TASK run on interstitial H near the interface of amorphous La2O3 on amorphous SiO2, 1.6 Å into the amorphous La2O3 from interface 2, bonded to 1 La + 1 O at charge +1, bonded to 4 La at charge -1 (remark: one site in one model; includes a wider rearrangement of the stack; not converged with the cell's size; its depth differs with its charge; the same calculation in HSE06 missed its lab check) finished: (+1/-1) charge transition level above the VBM of amorphous La2O3 = 2.74 eV
TASK run on V_O near the a-La2O3/a-HfO2 interface, site in the amorphous HfO2 film, 0.4 Å off interface 2, bonds to 3 hafnium and 1 lanthanum (remark: one site in one model; not converged with the cell's size; a lower structure may be missing; the same calculation in HSE06 missed its lab check) finished: (+2/0) charge transition level above the VBM of amorphous La2O3 = 3.19 eV